Simulation summary

We ran HSE06 on Cd4SSeTe2 (P-42m) (under +4.5% shear between [001] and [100]) (remark: without LO-TO splitting) and found that its highest optical phonon frequency at Γ is 238 1/cm.
We ran HISS on GaAl3P3Sb (Cm) (-3% uniaxial strain along [010]) and found that its volume is 22 Å^3/atom.
When AgK2Rb2F5 (C2/m) is calculated with HSE06, the calculated band-gap energy is 4.8 eV.
We ran r2SCAN on Hg2MgTe3 (Imm2) and found that its effective mass of electrons is 0.06 m0.
We ran PBEsol on HSE06 bands + SOC on trigonal Se (P3121) (-3% biaxial strain in the (0001) plane) and found that its directionally averaged electron mobility at room temperature is 524.3 cm²/Vs, its directionally averaged electron mobility in the plane of the applied strain at room temperature is 366.3 cm²/Vs, its out-of-plane electron mobility at room temperature under in-plane strain is 840.5 cm²/Vs, its Tr(μh)/3 at room temperature is 70.48 cm²/Vs, its in-plane averaged hole mobility μh (strained plane, T = 300 K) is 46.09 cm²/Vs and its μh,⊥ (⊥ to strained plane, T = 300 K) is 119.3 cm²/Vs. When unstrained Se (P3121) is measured, the electron mobility is 2 cm²/(V s) (293 K). When unstrained Se (gray, P3121) is measured, the hole mobility is 5 cm²/(V s) (298 K).
We ran r2SCAN+SOC on Sr4Ga2Al (R-3m) and found that its volume is 34 Å^3/atom.
When Ca2LaNbO6 (R3) (biaxial ε∥ = +1%, (0001) plane) is calculated with PBEsol, the volume is 14 Å^3/atom.
We ran HSE06 on Ba3Mg2Zn (P4/mmm) and found that its electronic density of states near the Fermi level (within about 0.2 eV) is 0.703 states/eV per atom, its G_Hill is 10.75 GPa, its aggregate Young's modulus Y (VRH) is 26.71 GPa, its elastic stiffness coefficient c11 is 24.69 GPa, its elastic stiffness coefficient c12 is 12.10 GPa and its elastic stiffness coefficient c13 is 14.31 GPa.
We ran r2SCAN+rVV10 on IrRh2Al3 (Cmmm) and found that its enthalpy of formation is -1.1 eV atom⁻¹.
When HfTi5C3N3 (P4mm) is calculated with r2SCAN, the calculated band-gap energy is 0.0 eV.
When GdSeF (P4/nmm) (lattice parameters set to GdSF values) is calculated with PBEsol, the magnetic moment per atom is 2.3 μB per atom.
We ran LDA on In3Al2P3Sb2 (R3m) (under +1.5% shear between [11-20] and [0001]) and found that its E_strain is 0.496 meV/atom and its tangential stress is 0.406 GPa.